Simulation summary

formula; system; theory; remark; initial-state Ga 1s binding energy relative to the average for gallium in the defect-free film [eV]; Ga 1s binding energy shift in the initial-state approximation, relative to the same atom without the defect [eV]
amorphous gallium zinc oxide with an atomic Ga:Zn ratio of 5:1; "Ga atom (bonded to 4 O; to 5 O without the defect; 3.94 Å from the defect) at an O vacancy with one H 2.1 Å away (charge -1; as H on metal; the missing O was bonded to 3 Ga; the metals nearest to the vacant site are Ga at 1.5 Å, Ga at 1.7 Å, Ga at 2.5 Å, Ga at 3.5 Å and Zn at 3.5 Å)"; r2SCAN; "not checked against measurements; a learned potential made the glass; metals trap two of the electrons; without the cell's charged background, about 0.2 eV higher per unit of positive charge; with the core hole its sign may differ"; -0.12; -0.21
a-Ga2O3; "Ga atom (with a share of the trapped electrons; neighbours O at 1.89, 2.03, 2.04 and 2.10 Å; nearest metal Ga at 2.42 Å; 3.63 Å from the defect) at an O vacancy holding one H (charge -1; as H on metal; the missing O was bonded to 3 Ga; nearest metals Ga at 1.9 Å, Ga at 2.0 Å, Ga at 2.2 Å, Ga at 3.0 Å and Ga at 3.2 Å)"; r2SCAN; "not checked against measurements; a learned potential made the glass; metals trap two of the electrons; without the cell's charged background, about 0.2 eV higher per unit of positive charge; with the core hole its sign may differ"; -0.56; -0.52
amorphous oxide with a metal composition of In:Ga:Zn = 1:4:1; "Ga atom (bonded to 4 O; 2.69 Å from the defect) at interstitial H (charge -1; as a hydroxyl; nearest metals Ga at 2.3 Å, Ga at 2.4 Å, Ga at 2.6 Å, Ga at 2.7 Å and Ga at 2.8 Å)"; r2SCAN; "not checked against measurements; a learned potential made the glass; metals trap two of the electrons, and in HSE06 such forms are almost never as stable as charge +1; includes a lasting rearrangement of the glass; without the cell's charged background, about 0.2 eV higher per unit of positive charge; with the core hole its sign may differ"; 0.18; -0.07
amorphous In-Ga oxide (In:Ga = 1:5); "Ga atom (bonded to 4 O; 3.94 Å from the defect) at interstitial H (charge -1; as H on metal; nearest metals In at 1.7 Å, Ga at 2.3 Å, Ga at 2.7 Å, Ga at 2.9 Å and Ga at 3.0 Å)"; r2SCAN; "not checked against measurements; a learned potential made the glass; usually not the lowest form at this charge; includes a lasting rearrangement of the glass; without the cell's charged background, about 0.2 eV higher per unit of positive charge; with the core hole its sign may differ"; -0.70; -0.41